Calculations on polar orthorhombic (Pca21) Hf0.25Zr0.75O2 with La on 12.5% of the cation sites and compensating vacancies on 3.12% of the O sites (0 GPa, Zr21Hf7La4O62 quasirandom supercell, single configuration, single domain, 1-axis on the long axis, 3-axis on the polarization vector as defined from cubic fluorite) with r²SCAN (remark: not checked against measurements; the polar phase is strongly distorted) yield a piezoelectric constant e33 of -0.56 C/m², a piezoelectric constant e31 of -0.62 C/m², a piezoelectric constant e32 of -0.84 C/m², a piezoelectric constant e15 of 0.01 C/m² and a piezoelectric constant e24 of 0.63 C/m². Calculations on a Si atom (bonded to 1 F at 1.67 Å and 2 O at 1.70 to 1.86 Å; bonded to the added F; 1.8 Å into the amorphous SiO2 from the interface) at an O vacancy with added 2 F (charge -2; 0.2 Å into the amorphous SiO2 from the interface) in a stack of monoclinic HfO2(001) on amorphous SiO2 with HSE06 ΔSCF (remark: atoms' shifts narrowly missed their lab check; one small model of the interface; atoms move off their sites; the frozen core made Si's shifts 12% too large in test molecules) yield a core-level Si 2p binding-energy shift (relative to the same atom without the defect) of -3.11 eV. With ωB97M-V/C-PCM//B3LYP-D4, we obtain for neutral aqueous hydrolysis of Sn(OH)3–OSn(OH)3 (a cluster mimicking SnO2) at the Sn–O bond (microsolvated by 3 additional waters, hydrolysis in pure water) (remark: this method missed its lab check; the metal has fewer neighbors than in many solids, so may react far more easily than its film; the metal may hold too few waters; ωB97M-V's barriers on metals are below measured ones; forms with a further bridge, which can be much lower, were left out) a Gibbs energy barrier at 25 °C (largest rise from the reactants or any minimum reached first) of 48.2 kJ/mol and a log10 of the Eyring rate per bond in s⁻¹ (25 °C, in pure water) of 4.4. Calculations on the reaction Zr(OCH3)4* → Zr vacancy + Zr(OCH3)4(g) at a top Zr atom (originally bonded to 6 F; already out on the surface, 6.4 Å from its lattice site) on ZrO2(-111) (monoclinic, fluorinated surface, 18.0 F/nm²) (after surface restructuring, in a cell of 1.33 nm²) with ωB97M-V//r2SCAN+rVV10 (remark: not checked against measurements; includes a rearrangement of the surface; the surface has many rebuilt forms, and lower ones may exist; the surface is metastable, as it has a lower form) yield a desorption energy of the etch product of 3.99 eV. With r2SCAN ΔSCF, we obtain for a complex of substitutional Ge and substitutional Mg in carbon (Fd-3m, #227) (charge 0, atom: Ge with 6 C at 1.86 to 2.33 Å and 1 Mg at 2.22 Å, part of the defect) (remark: such values missed their lab check; one k-point can split like atoms by about 0.3 eV) a core-level Ge 2p binding-energy shift (relative to Ge on C's site at charge 0) of -0.14 eV, an initial-state part of the Ge 2p shift (relative to Ge on C's site at charge 0) of -0.11 eV and a final-state (screening) part of the Ge 2p shift (relative to Ge on C's site at charge 0) of -0.03 eV. With rev-vdW-DF2, we obtain for fluorine outdiffusion at the rhodium (100) surface (initial state: most stable site 2.15–4.3 Å deep, final state: most stable subsurface site down to 2.15 Å, moving atom: the most weakly adsorbed of 6 F per cell (10.4 nm⁻²), others remain adsorbed) (remark: not checked against measurements; the saddle leads to a state with a displaced host atom; the saddle leads to a state with another adatom moved; not the effective barrier, as the route passes a lower minimum that would trap the atom) an energy of the saddle point relative to the starting site (without zero-point energy) of 0.61 eV. With HSE06-D3(BJ)//r2SCAN+rVV10, we obtain for the reaction SnH3* + H* → SnH2* + H2(g) (elimination from an adsorbed fragment; the group's H leaves with the other site's H) at the two atoms of one dimer (Ge-SnH3 and Ge-H) on Ge(001)-(2×1):H surface, apart from the reacting sites (lateral cell area of 2.56 nm²) (remark: not checked against measurements) an activation barrier of 1.61 eV. With HSE06 ΔSCF on r2SCAN+rVV10 geometries, we obtain for a C atom (bonded to 3 F and C; one of 2 alike) of intact adsorbed hexafluoroacetylacetone (enol) on clean (111) surface of Cu2O (coverage = 0.81/nm2) (remark: not checked against measurements; another termination may be more stable; the surface is metastable, as it has a lower form; includes a rearrangement of the slab; at best metastable, as a reacted form is lower; less sure, as electrons probably drifted into a level that the hole pulls down) a core-level C 1s binding-energy shift (relative to C bonded to 3 F and C in gaseous Hhfac, a mean over 2 such atoms) of -2.05 eV. With rev-vdW-DF2//r2SCAN+rVV10, we obtain for the reaction O-ZnCl* + H2O → O-Zn(OH)* + HCl (co-reactant's ligand exchange; following O-H* + ZnCl2 → O-ZnCl* + HCl; the grafted Zn is bonded to one O and one OH of the surface) on SiO2(101) (α-cristobalite, 4.9 single silanols/nm²) (lateral cell size 1.63 nm²) (remark: r2SCAN+rVV10 missed its lab check on barriers) an activation barrier (from the adsorbed state) of 1.32 eV, a transition-state energy (relative to the separated reactants) of 0.41 eV, a reverse barrier (from the adsorbed products) of 0.08 eV and an overall barrier (largest rise from any state to a later one, desorption included) of 1.67 eV. With r2SCAN+rVV10, we obtain for rs-Al0.75Sc0.25N doped with 4.17 cation% Si and 4.17 anion% C (fully relaxed Al34Sc12Si2C2N46 supercell, one special quasi-random structure) a volume per cation site of 18.19 Å³. Calculations on gaseous SnH3(NiPr2) (name: (diisopropylamido)trihydridotin) with binary-encounter-Bethe (BEB) theory on G0W0 levels//ωB97X-D3(BJ) (remark: not checked against measurements) yield a total electron-impact ionization cross section at 8 eV of 0.0161 Å², a total electron-impact ionization cross section at 10 eV of 0.393 Å², a total electron-impact ionization cross section at 12 eV of 1.01 Å², a total electron-impact ionization cross section at 15 eV of 3.81 Å², a total electron-impact ionization cross section at 20 eV of 9.81 Å² and a total electron-impact ionization cross section at 30 eV of 18.2 Å². With HSE06, we obtain for an O vacancy holding one H in amorphous In-Si-Zn oxide (In:Si:Zn = 3:1:2) (Fermi level at the conduction band minimum, against ½O2 and ½H2) (remark: a learned potential made the glass; not checked against measurements) a standard deviation over sites of the formation energy (charge +1) of 0.33 eV. Calculations on Ca on the Mg site in normal spinel magnesium aluminate with r2SCAN with HSE06 band edges + a polaron self-interaction correction yield a zero phonon line (electron capture at charge +1) of 6.19 eV, a relaxation energy (electron capture at charge +1) of 1.14 eV, a mean phonon energy (electron capture at charge +1) of 85 meV, a lower bound on the Huang Rhys factor (electron capture at charge +1) of 13.5, a classical barrier to nonradiative capture (electron capture at charge +1) of 5.57 eV and an emission width at 300 K (electron capture at charge +1) of 0.76 eV. With harmonic transition-state theory on RPBE//rev-vdW-DF2, we obtain for the surface reaction CH3OH_ads → CH3O_ads + H_ads on Ir(111) with 7.8 × 10¹⁴ cm⁻² of preadsorbed CO (lateral cell area: 1.03 nm²) (remark: the layer rearranges into a higher form than its reference, and a lower one may exist) a log10 of the backward rate constant in s⁻¹ (300 °C, per site at unit coverages) of 8.7 and a log10 of the reaction probability per collision from the gas (300 °C, if the layer doesn't block it) of -16.8. With HSE06, we obtain for aluminum in place of silicon close to where SiO2 meets the polar surfaces of the 4H polytype of SiC (d = 0.6 Å into 4H-SiC at interface 1 (Si face (0001) facing SiO2), bonds to 3 C + 1 O) (remark: one site in one model) a net spin moment (charge state -1) of 0.00 μB, a length of the Al atom's shortest bond, to O (charge state -1) of 1.765 Å and an intrinsic atomic orbital (IAO) charge of the Al atom (charge state -1) of 0.96 e. With HSE06, we obtain for P on the Si site in zircon-type ZrSiO4 (charge 0, spin 1/2, about Cs symmetry, nucleus: P with 4 O at 1.52 to 1.55 Å, part of the defect, 3.69 Å from the atom with the most spin) (remark: this charge is never the stable one; the isotropic part lacks core polarization) an isotropic ³¹P hyperfine coupling a of 2.01 MHz and an axial ³¹P hyperfine coupling b (A∥ = a + 2b) of 2.77 MHz. Calculations on SiHI2 on Si-terminated C54 TiSi2(111) with preadsorbed CH3 (10.3 nm⁻²) (lateral cell area: 1.36 nm²) with RPBE//rev-vdW-DF2 (remark: the same calculation in rev-vdW-DF2 missed its lab check on clean surfaces; the surface itself rearranges; includes a transfer of charge that depends on the cell, and is probably overstated; the layer has a lower arrangement that the search missed; may include a further rebuilding of the surface) yield a formation energy (against HI(g), SiH4(g) and H2(g)) of 0.09 eV. With DD-PBE0 on HSE06 geometries, we obtain for a complex of Li on the Ga site and a missing N atom in gallium nitride (charge 0, spin 1/2, about Cs symmetry, nucleus: Ga with 3 N at 1.90 to 1.91 Å, with the most spin, mean of 2 alike) (remark: this charge is never the stable one; the isotropic part lacks core polarization) an isotropic ⁶⁹Ga hyperfine coupling a of 198 MHz and an axial ⁶⁹Ga hyperfine coupling b (A∥ = a + 2b) of 37.2 MHz. Calculations on an In atom (with a share of the trapped electrons; neighbours O at 2.23, 2.25, 2.32 and 2.40 Å; nearest metal Zn at 2.98 Å; 1.75 Å from the defect) at an O vacancy holding one H (charge -1; as H on metal; the missing O was bonded to 2 In and 2 Zn; nearest metals Zn at 1.5 Å, In at 1.7 Å, Zn at 2.1 Å, In at 2.5 Å and In at 3.5 Å) in amorphous phase of In-Ga-Zn-O with 2:1:3 cation stoichiometry with LAK on r2SCAN geometries (remark: such values missed their lab check, which had only other elements; a learned potential made the glass; it may ionize in a larger cell; metals trap two of the electrons, and in HSE06 such forms are almost never as stable as charge +1) yield a quadrupole coupling C_Q of ¹¹⁵In of -200 MHz and a field-gradient asymmetry η of 0.22. Calculations on the product complex of the gas-phase reaction MoH2Cp2 + Si(NH2)4 → MoH2(NH2)Cp + Si(NH2)3(cyclo[CHCHCHCHCH]) (singlet; second reactant: a molecular model of an amino group; surface modeled: silicon nitride) with ωB97X-D3(BJ) yield an entropy at 298 K and 1 bar relative to the separated reactants of -153.7 J/(mol K), a Mo-N distance (additional bond between the two reactants) of 2.33 Å, a Mo-N Mayer bond order (additional bond between the two reactants) of 0.33 and a total Hirshfeld charge on the first reactant's atoms of -0.08 e. With PBEsol ΔSCF on r2SCAN geometries, we obtain for a complex of C on the O site and Sc on the Hf site in monoclinic hafnium oxide (P21/c, #14) (charge +3, on the O site with 3 Hf at 2.04 to 2.14 Å, atom: C with 2 O at 1.33 to 1.36 Å, 2 Hf at 2.34 to 2.62 Å and 1 Sc at 2.39 Å, part of the defect) (remark: such values missed their lab check; less sure, as charge may have moved towards the hole) a core-level C 1s binding-energy shift (relative to interstitial C at charge +4) of -3.05 eV. With r2SCAN+rVV10, we obtain for the band of the rock of CH2 bonded to two C (mixed with the bend of CH bonded to two C and Ru; the lower in wavenumber of 2 such; one mode per cell) at the reacting site after the step Ru(chd)(CO)3 → Ru(chd)(CO)2* + CO (chd = 1,3-cyclohexadiene) on (0001)-oriented β-Si3N4 with 6.0 NH2 and 6.0 NH surface species per nm² (A_cell = 1.5 nm²) (remark: the product may have lower forms) a share of the named motion in the band of 55 %. With LDA on r2SCAN+rVV10 geometries, we obtain for a shorted capacitor of polar (Pca21) ZrO2 (001) between Mo(110) electrodes (8 cation planes thick, bcc Mo strained to fit the film, abrupt single-domain model, polarization counted from cubic fluorite, with 1/2 O removed and 1/2 N added for each outermost cation at its top interface, polarized away from the top interface) (remark: the same calculation in HSE06 missed its lab check) an electron barrier (interface that the polarization points away from) of 1.02 eV, an electron barrier (interface that the polarization points toward) of 1.10 eV, a hole barrier (interface that the polarization points away from) of 2.78 eV and a hole barrier (interface that the polarization points toward) of 2.70 eV. With r²SCAN, we obtain for a Ga atom (bonded to 4 O; 3.37 Å from the defect) at an O vacancy holding one H (charge -1; as H on metal; the missing O was bonded to 3 In and 1 Zn; nearest metals Zn at 1.7 Å, In at 1.9 Å, In at 2.0 Å, In at 2.4 Å and Ga at 3.7 Å) in amorphous phase of In-Ga-Zn-O with 2:1:1 cation stoichiometry (remark: such values missed their lab check; a learned potential made the glass; it may ionize in a larger cell; metals trap two of the electrons, and in HSE06 such forms are almost never as stable as charge +1) a quadrupole coupling C_Q of ⁷¹Ga of 20.0 MHz and a field-gradient asymmetry η of 0.85.